Computed values

| compound | case | method | remark | log10 of the equilibrium constant at 25 °C |
|---|---|---|---|---|
| [Ta(C₂O₄)(OH)₄]⁻ + C₂H₂O₄ = [Ta(C₂O₄)₂(OH)₂(H₂O)]⁻ + H₂O (aqueous) | ligand, in any protonation state: oxalate | PBE0-D3(BJ)/SMD//B3LYP-D4 with no outer waters | not checked against measurements, and ωB97M-V/SMD's mean absolute error on binding constants is 9.3 log units | 5.5 |